| Crystal | Symmetry | System | observed | Functional | Remark | Result |
|---|---|---|---|---|---|---|
| TlSn2Br5 | I4/mcm | - | - | r2SCAN+rVV10 | - | shear modulus 11 GPa; Young's modulus 28 GPa |
| Ti2Al | I4/mcm | (321) facet | - | r²SCAN | - | work function 3.8 eV |
| SrTeO3 | P21/m | - | SrTeO3 (phase not stated): density = 4.82 g/cm³ | HSE | - | calculated least direct gap 3.13 eV; density 5.24 g/cm³; energy above competing phases 35 meV/atom |
| scheelite-type BaWO4 | - | - | - | HSE06+D3 | - | volume 16 Å³ per atom |
| Ba4Au7(BF4)F28 | P1 | - | - | HSE | - | calculated band gap 4.7 eV |
| Sb2AsS2 | C2/m | - | density = 5.21 g/cm³ (pääkkönenite, X-ray density) | r2SCAN+D4 | - | density 5.15 g/cm³; energy above competing phases -8 meV/atom |
| Sr16LaY7Ta8O48 | I4/m | - | - | r²SCAN | - | net moment 0.0 μB per atom |
| Hf3As2 | Pnma | He at an interstitial site (He_i) | - | r²SCAN | - | change of the cell's net moment with one He atom added 0.00 μB |
| Ba8W7N24Se | P1 | - | - | HSE | - | energy above competing phases 218 meV/atom |
| Ga7Al8PbSb16 | P1 | - | - | HSEsol | - | calculated band gap 0.0 eV |
| CaZn7Sn8As16 | I-4 | - | - | HSEsol | - | net moment 0.0 μB per atom |
| Ti8C5 | R-3m | (01-12) facet | - | r²SCAN | - | adsorption energy of whole NH3 in r2SCAN -0.95 eV |
| La3PtSi3 | Imm2 | - | - | r²SCAN | - | shear modulus 34 GPa; Young's modulus 89 GPa |
| CsGd2CuS4 | Cmcm | - | - | r²SCAN | - | volume 25 Å³ per atom |
| GaAlN2 | P3m1 | - | - | HSE | - | calculated least direct gap 4.21 eV; calculated band gap with spin-orbit coupling 4.20 eV |
| Zr3Pt4Sb4 | I-42m | (101) facet | - | r²SCAN | may be polar | surface energy 1.4 J/m² |
| Sr2InTaO6 | I4/m | (001) facet | - | r²SCAN | - | surface energy 1.3 J/m² |
| Ti2SiN | P63/mmc | (10-10) facet | - | r²SCAN | - | adsorption energy of H by r2SCAN -0.205 eV |
| CaCu4Al2 | I4/mmm | - | - | r²SCAN | - | surface energy of the lowest termination of the easiest face 0.93 J/m² |
| AgMg2AlSe4 | I-42m | - | - | HSE | - | calculated least direct gap 2.90 eV; density 4.05 g/cm³; energy above competing phases -2 meV/atom |
| Fe8Co2Si | C2/m | - | - | r²SCAN | - | largest atomic moment 2.83 μB; magnetisation 2.25 T; size of the spin polarisation at Fermi level 31 %; lead of parallel spins over the best other order 57 meV per magnetic atom |
| Ba3CaCr4(PO4)8 | C2 | - | - | r2SCAN+U | the magnetic order is undecided | largest atomic moment 1.80 μB; magnetisation 0.15 T; lead of parallel spins over the best other order 0.0 meV per magnetic atom |
| Cs3InO3 | P21/c | - | - | an optimally tuned hybrid (PBE-based) | - | tuned share of exact exchange at short range 21.9 %; spread of the Wannier function that it's tuned on 1.72 Å² |
| Zr4NbC4 | I4/m | - | - | r²SCAN | - | shear modulus 129 GPa; Young's modulus 317 GPa |
| NaSr3NbO6 | R-3c | gap: HSE06 | - | the Bethe-Salpeter equation (on r2SCAN's bands, from HSE06's gap) | - | photon energy of the first bright exciton (counted from HSE06's gap) 3.89 eV |
| RaCo2V2O8 | I41/acd | - | - | r2SCAN+U | - | energy of formation -2.3 eV per atom |
| corundum-type Ga2O3 | - | - | smallest direct gap = 5.3 eV (α (corundum)), density = 6.44 g/cm³ (alpha) | HSE | - | calculated least direct gap 4.89 eV; density 6.47 g/cm³; energy above competing phases 29 meV/atom |
| MgCdZn2Se4 | I-42m | - | - | an optimally tuned hybrid (PBE-based) | - | tuned share of exact exchange at short range 36.0 %; spread of the Wannier function that it's tuned on 2.77 Å² |
| Cd4Te3Se | P-43m | - | - | derived from a search for surface states (r2SCAN+rVV10) | - | share of the crystal's semilocal gap that the face keeps 99 % |
| Heusler Co2MnSn | - | (210) facet | - | r²SCAN | - | work function 4.2 eV |
| Ra3SiO | Pnma | - | - | the study of doping limits (r2SCAN, against HSE06's band edges) | - | n-type doping limit below the conduction-band bottom -0.38 eV |
| SrCa7Sn4Se16 | C2/m | - | - | HSEsol | - | volume 28 Å³ per atom |